{"compound": "LaAg3Al2", "space_group": "Cmcm", "method": "r2SCAN", "optical reflectivity R at 450 nm [%]": 50, "optical reflectivity R at 550 nm [%]": 53, "optical reflectivity R at 633 nm [%]": 56, "optical reflectivity R at 650 nm [%]": 56}
{"compound": "GaMgO4Rh", "space_group": "#74", "method": "r2SCAN", "hull distance [meV per atom]": 0.0, "E_coh [eV atom⁻¹]": 5.01, "density [g/cc]": 5.93}
{"compound": "C5H16NO5P", "space_group": "#2", "method": "r2SCAN+rVV10 shifted to the HSE06 gap", "long-wavelength refractive index": 1.54, "high-frequency dielectric constant": 2.37, "refractive index n (λ = 589 nm)": 1.55, "optical anisotropy Δn in the long-wavelength limit": 0.023, "birefringence value (Δn) at λ = 589 nm": 0.023, "reciprocal dispersive power": 83}
{"compound": "BaO5RhSr2", "space_group": "#71", "method": "r2SCAN", "average volume per atom [A^3/atom]": 15}
{"compound": "LuAgTe2", "space_group": "P-421m", "method": "r2SCAN+rVV10", "electric field gradient V_zz at Te [×10²¹ V/m²]": -9.75, "quadrupole asymmetry parameter for tellurium": 0.99}
{"compound": "CaNa2O4Zr", "space_group": "#10", "method": "r2SCAN", "theoretical smallest direct gap [eV]": 4.03}
{"compound": "CoCuLa4", "space_group": "#11", "method": "r2SCAN", "interband contribution to ε_2 at 3 eV": 10, "interband contribution to ε_2 at 5 eV": 4.8}
{"compound": "C2O6PuTl", "space_group": "#15", "method": "r2SCAN shifted to the HSE06 gap", "energy at which direct absorption first reaches 1 per micrometre [eV]": 3.61, "theoretical energy difference ΔE (absorption onset minus band gap) [eV]": 0.01, "energy at which direct absorption first reaches 10 per micrometre [eV]": 5.63, "direct optical absorption coefficient α at λ = 589 nm [per μm]": 0.00, "ideal PCE at 0.5 μm absorber thickness (direct transitions only) [%]": 0.5}